Calculated properties

With DFT (r2SCAN), we obtain for In7NAs3Sb3 (R3m) an a-axis lattice constant of 4.350 Å, a lattice parameter c of 75.24 Å, a density of 5.688 g/cm³ and a mean nearest-neighbor separation of 2.595 Å.

Calculations on Rb3RhH6 (Fm-3m) with DFT (LDA) yield a bulk modulus of 29 GPa.

With Hartree-Fock, we obtain for RbTiSe2 (C2/c) a maximum local spin moment of 1.123 μB.

With DFT (PBEsol), we obtain for CsCl-type ScAs (Pm-3m) a formation enthalpy of -0.95 eV atom⁻¹. As measured, ScAs (NaCl type, Fm-3m) has a formation enthalpy of -1.413 eV/atom (298 K).

With DFT (PBEsol), we obtain for D019 MoCo3 an a-axis lattice constant of 5.040 Å, a lattice parameter c of 4.029 Å, a density of 10.22 g/cm³, a mean nearest-neighbor separation of 2.462 Å, a shortest Mo nearest-neighbour distance of 2.510 Å and a largest Mo–ligand distance in the first coordination shell of 2.520 Å. As measured, it has a = 5.13, c = 4.119 Å (κ, MgCd3 type).

Calculations on Ir3AgCu4 (Cm) (-0.5% biaxial strain in the (001) plane) with PET-OMAD-S (machine-learned potential) yield an atomic volume of 13.2 Å³ per atom.

Calculations on monoclinic C16H6F4N2O2 (P21/c) (at a pressure of 2 GPa) with HSE06+D3(BJ) (remark: doubtful) yield a direction-averaged hole mass mh (harmonic mean) of 4.408 mₑ.

Calculations on monoclinic Ta3NbO5 (Cm) (fixed Ta3NbN5 cell) with DFT (r2SCAN) yield a mean density of states in a window of roughly ±0.2 eV centred on EF of 0.310 states/eV per atom.